{"formula": "Ni substitution for Si at the (011) TB in MnP-type NiSi", "case": "one antisite atom per 0.66 nm²", "xc": "RPBE", "remark": "not checked against measurements", "E_seg at the most stable segregation site, relative to a substitutional site in bulk NiSi (negative if bound) [eV]": 0.09}
{"formula": "Ni substituting for Si at the coincidence interface of Pnma NiSi(010) with two sheets of graphene", "case": "substituting for Si 3.0 Å from the interface plane, one antisite atom per 1.13 nm², matched at 4:21 surface cells, rotated by 12.6°, graphene strained by 2.4% and 1%", "xc": "r2SCAN+rVV10", "remark": "not checked against measurements; an idealized interface, with no sites tried inside the graphene; the antisite atom relaxes over 1 Å off that site", "segregation energy relative to a substitutional site in bulk NiSi (negative = favorable segregation) [eV]": -0.81}
{"formula": "S substituting for Si at the coincidence interface of Pnma NiSi(010) with Ta-terminated WC-type TaN(0001)", "case": "substitutional at the most loosely packed Si site, 1.42 nm² per solute, 5:19 supercell matching, rotation 7.4°, in-plane strain in TaN of 3.5% and -3%", "xc": "DFT-r2SCAN", "remark": "not checked against measurements; an idealized interface, with no sites tried inside the TaN", "segregation energy relative to a substitutional site in bulk NiSi (negative = favorable segregation) [eV]": -0.68}